DFT-r2SCAN gives SnZrBa<sub>2</sub>O<sub>6</sub> in Fm-3m a theoretical density of 6.67 g/cm3, an E<sub>compound</sub> − E<sub>competing</sub> phases of -11 meV atom⁻¹ and an energy of cohesion of 6.06 eV/atom.
DFT-r2SCAN predicts that Ga<sub>5</sub>Zn<sub>6</sub>Y<sub>3</sub> in Immm has a theoretical density of 6.70 g/cm3, an E<sub>compound</sub> − E<sub>competing</sub> phases of 23 meV atom⁻¹, an energy of cohesion of 3.04 eV/atom and a DOS at E<sub>F</sub> of 0.28 per eV per atom.
DFT-PBE predicts that AlCu<sub>4</sub>Zr in F-43m has a theoretical density of 7.27 g/cm3, an E<sub>compound</sub> − E<sub>competing</sub> phases of 79 meV atom⁻¹, an energy of cohesion of 4.14 eV/atom and a DOS at E<sub>F</sub> of 0.60 per eV per atom.
DFT-r2SCAN predicts that TaNSe in Pmmn has a theoretical density of 7.81 g/cm3, an E<sub>compound</sub> − E<sub>competing</sub> phases of -13 meV atom⁻¹ and an energy of cohesion of 6.15 eV/atom.
DFT-r2SCAN gives Al<sub>3</sub>BS<sub>6</sub> in P1 a theoretical density of 2.39 g/cm3 and an energy of cohesion of 4.45 eV/atom.
r2SCAN+U predicts that spinel Cr<sub>2</sub>HgO<sub>4</sub> has a theoretical density of 7.44 g/cm3 and an E<sub>compound</sub> − E<sub>competing</sub> phases of 9 meV atom⁻¹. In the lab, it shows a density of 7540 kg/m³, or 7.54 g/cm³ (cubic F).
r2SCAN+rVV10 predicts that YBr<sub>4</sub>O<sub>3</sub>Cl in P-1 has a theoretical density of 4.03 g/cm3, an E<sub>compound</sub> − E<sub>competing</sub> phases of 215 meV atom⁻¹ and an energy of cohesion of 3.21 eV/atom.
DFT-r2SCAN gives GaNi<sub>2</sub>As in Pmn2<sub>1</sub> (no spin) a theoretical density of 8.13 g/cm3, an energy of cohesion of 4.08 eV/atom and a DOS at E<sub>F</sub> of 0.322 per eV per atom.
DFT-r2SCAN gives Al<sub>3</sub>ZnCa in I4mm a theoretical density of 3.14 g/cm3, an E<sub>compound</sub> − E<sub>competing</sub> phases of -23 meV atom⁻¹, an energy of cohesion of 3.18 eV/atom and a DOS at E<sub>F</sub> of 0.21 per eV per atom.
r2SCAN+rVV10 predicts that LuIn5P6S24 in C2 (no spin) has a theoretical density of 3.25 g/cm3 and an energy of cohesion of 3.71 eV/atom.
DFT-r2SCAN gives Li<sub>7</sub>Si<sub>2</sub> in P-6m2 a theoretical density of 1.31 g/cm3, an E<sub>compound</sub> − E<sub>competing</sub> phases of 26 meV atom⁻¹, an energy of cohesion of 2.50 eV/atom and a DOS at E<sub>F</sub> of 0.24 per eV per atom. Experiment gives Li7Si2 (Pbam) a density of 1.292 g/cm³.
DFT-r2SCAN gives Lu<sub>2</sub>TeS<sub>2</sub> in Immm a theoretical density of 6.39 g/cm3, an E<sub>compound</sub> − E<sub>competing</sub> phases of 3 meV atom⁻¹ and an energy of cohesion of 5.43 eV/atom.
DFT-r2SCAN gives InNb<sub>3</sub> in Fm-3m a theoretical density of 8.70 g/cm3, an energy of cohesion of 5.38 eV/atom and a DOS at E<sub>F</sub> of 0.476 per eV per atom.
DFT-r2SCAN gives PtIr<sub>3</sub>Tc<sub>2</sub> in Amm2 a theoretical density of 18.75 g/cm3, an E<sub>compound</sub> − E<sub>competing</sub> phases of 44 meV atom⁻¹, an energy of cohesion of 6.79 eV/atom and a DOS at E<sub>F</sub> of 0.74 per eV per atom.
DFT-r2SCAN predicts that Ti4N3 in Pm-3m has a theoretical density of 5.17 g/cm3, an E<sub>compound</sub> − E<sub>competing</sub> phases of 108 meV atom⁻¹, an energy of cohesion of 6.39 eV/atom and a DOS at E<sub>F</sub> of 0.61 per eV per atom.
DFT-r2SCAN predicts that Fr<sub>2</sub>PoO<sub>3</sub> in Pnma has a theoretical density of 6.57 g/cm3 and an E<sub>compound</sub> − E<sub>competing</sub> phases of 24 meV atom⁻¹.
r2SCAN+rVV10 gives Sn<sub>2</sub>Zn<sub>2</sub>Ba in P4/nmm a theoretical density of 6.68 g/cm3, an E<sub>compound</sub> − E<sub>competing</sub> phases of -27 meV atom⁻¹, an energy of cohesion of 3.00 eV/atom and a DOS at E<sub>F</sub> of 0.25 per eV per atom. Experiment gives Sn2Zn2Ba (P4/nmm) a density of 6.63 g/cm³ (CaBe2Ge2 type, measured density).
r2SCAN+rVV10 gives Bi2SnS4 in R-3m a theoretical density of 6.16 g/cm3, an E<sub>compound</sub> − E<sub>competing</sub> phases of 48 meV atom⁻¹ and an energy of cohesion of 3.41 eV/atom.
DFT-r2SCAN gives AuMg<sub>2</sub>Ca in Cmcm a theoretical density of 4.96 g/cm3, an E<sub>compound</sub> − E<sub>competing</sub> phases of -8 meV atom⁻¹, an energy of cohesion of 2.76 eV/atom and a DOS at E<sub>F</sub> of 0.45 per eV per atom.
r2SCAN+rVV10 gives RbHIBr in R3m a theoretical density of 2.75 g/cm3, an E<sub>compound</sub> − E<sub>competing</sub> phases of 80 meV atom⁻¹ and an energy of cohesion of 2.47 eV/atom.
DFT-r2SCAN gives RhMg<sub>2</sub>H<sub>6</sub> in Fm-3m a theoretical density of 3.67 g/cm3, an E<sub>compound</sub> − E<sub>competing</sub> phases of 72 meV atom⁻¹, an energy of cohesion of 2.81 eV/atom and a DOS at E<sub>F</sub> of 0.22 per eV per atom.
DFT-r2SCAN predicts that PtYSi in P-6m2 has a theoretical density of 8.66 g/cm3, an E<sub>compound</sub> − E<sub>competing</sub> phases of 44 meV atom⁻¹, an energy of cohesion of 6.07 eV/atom and a DOS at E<sub>F</sub> of 0.68 per eV per atom.
DFT-r2SCAN gives BaN<sub>6</sub> in P6<sub>3</sub>/m a theoretical density of 2.11 g/cm3, an E<sub>compound</sub> − E<sub>competing</sub> phases of 110 meV atom⁻¹, an energy of cohesion of 4.58 eV/atom and a DOS at E<sub>F</sub> of 0.45 per eV per atom. In the lab, BaN6 (P21/m) shows a density of 3.22 g/cm³.
DFT-r2SCAN predicts that Cu<sub>2</sub>CaGe<sub>2</sub> in I4/mmm has a theoretical density of 6.02 g/cm3, an E<sub>compound</sub> − E<sub>competing</sub> phases of -46 meV atom⁻¹, an energy of cohesion of 3.94 eV/atom and a DOS at E<sub>F</sub> of 0.30 per eV per atom.